* alpha-Al$_2$O$_3$ (R$\bar{3}$c), Na-for-Al substitution, total spin moment of 1 μB in the -1 charge state and 0 μB in the -2 charge state: HISS (remark: such values missed their lab check) lattice relaxation energy in charge state -1, starting from the relaxed structure of charge state -2 1.48 eV, Huang–Rhys factor S for relaxation in charge state -1 from the geometry of charge state -2 20, effective phonon energy at charge -1, -1/-2 configuration coordinate 66 meV, lattice relaxation energy in charge state -2, starting from the relaxed structure of charge state -1 1.69 eV, Huang–Rhys factor S for relaxation in charge state -2 from the geometry of charge state -1 22, effective phonon energy at charge -2, -1/-2 configuration coordinate 71 meV
* AlN, Ge–vacancy defect pair (Ge$_{Al}$–V$_{N}$), total spin moment of 1 μB in the +1 charge state and 0 μB in the 0 charge state: HISS (remark: such values missed their lab check) lattice relaxation energy in charge state +1, starting from the relaxed structure of charge state 0 0.86 eV, Huang–Rhys factor S for relaxation in charge state +1 from the geometry of charge state 0 17, effective phonon energy at charge +1, +1/0 configuration coordinate 42 meV, lattice relaxation energy in charge state 0, starting from the relaxed structure of charge state +1 0.89 eV, Huang–Rhys factor S for relaxation in charge state 0 from the geometry of charge state +1 17, effective phonon energy at charge 0, +1/0 configuration coordinate 46 meV
* MgO (Fm-3m), Tc on Mg's site, net spin 1 μB at charge 0 and 0 μB at charge -1: HISS (remark: such values missed their lab check) lattice relaxation energy in charge state 0, starting from the relaxed structure of charge state -1 1.24 eV, Huang–Rhys factor S for relaxation in charge state 0 from the geometry of charge state -1 16, effective phonon energy at charge 0, 0/-1 configuration coordinate 75 meV, lattice relaxation energy in charge state -1, starting from the relaxed structure of charge state 0 1.27 eV, Huang–Rhys factor S for relaxation in charge state -1 from the geometry of charge state 0 16, effective phonon energy at charge -1, 0/-1 configuration coordinate 74 meV
* diamond cubic Si (Fd-3m), Pt on Si's site next to Te on Si's site, net spin 0 μB at charge +2 and 1 μB at charge +1: HSE06 (remark: such values missed their lab check) lattice relaxation energy in charge state +2, starting from the relaxed structure of charge state +1 0.14 eV, Huang–Rhys factor S for relaxation in charge state +2 from the geometry of charge state +1 7.9, effective phonon energy at charge +2, +2/+1 configuration coordinate 17 meV, lattice relaxation energy in charge state +1, starting from the relaxed structure of charge state +2 0.13 eV, Huang–Rhys factor S for relaxation in charge state +1 from the geometry of charge state +2 7.9, effective phonon energy at charge +1, +2/+1 configuration coordinate 17 meV
* monoclinic ZrO$_2$, Pt-for-Zr substitution, M$_{tot}$ = 1 μ_B at q = -3, M$_{tot}$ = 0 μ_B at q = -4, metastable state at q = -3: r2SCAN (remark: it has rearranged away from the named sites; one charge is never the lowest (negative U); such values missed their lab check) lattice relaxation energy in charge state -3, starting from the relaxed structure of charge state -4 1.12 eV, Huang–Rhys factor S for relaxation in charge state -3 from the geometry of charge state -4 42, effective phonon energy at charge -3, -3/-4 configuration coordinate 22 meV, lattice relaxation energy in charge state -4, starting from the relaxed structure of charge state -3 1.35 eV, Huang–Rhys factor S for relaxation in charge state -4 from the geometry of charge state -3 61, effective phonon energy at charge -4, -3/-4 configuration coordinate 19 meV
* ZrHfO$_4$ (Pc), vacancy–vacancy defect pair (V$_{O}$–V$_{Zr}$), O position, neighbour shell 1 Hf + 2 Zr averaging 2.11 Å, spin moment 0 μB at q = 0, 1 μB at q = -1: HISS (remark: one charge is never the lowest (negative U); from an extrapolated curve; such values missed their lab check) lattice relaxation energy in charge state 0, starting from the relaxed structure of charge state -1 3.45 eV
* beta-Ga$_2$O$_3$ (C2/m), Ca–vacancy defect pair (Ca$_{Ga}$–V$_{Ga}$), 4-fold O-coordinated Ga site (mean distance 1.84 Å) and 6-fold O-coordinated Ga site (mean distance 2.00 Å), total magnetic moment 1 μB for q = -1 and 0 μB for q = -2: HISS (remark: one charge is never the lowest (negative U); such values missed their lab check) lattice relaxation energy in charge state -1, starting from the relaxed structure of charge state -2 1.88 eV, Huang–Rhys factor S for relaxation in charge state -1 from the geometry of charge state -2 52, effective phonon energy at charge -1, -1/-2 configuration coordinate 33 meV, lattice relaxation energy in charge state -2, starting from the relaxed structure of charge state -1 1.80 eV, Huang–Rhys factor S for relaxation in charge state -2 from the geometry of charge state -1 52, effective phonon energy at charge -2, -1/-2 configuration coordinate 31 meV
* GaN, Ca–P defect pair (Ca$_{Ga}$–P$_{N}$), M$_{tot}$ = 0 μ_B at q = +1, M$_{tot}$ = 1 μ_B at q = 0, metastable state at q = +1: HSE06 (remark: it has rearranged away from the named sites; such values missed their lab check) lattice relaxation energy in charge state 0, starting from the relaxed structure of charge state +1 2.72 eV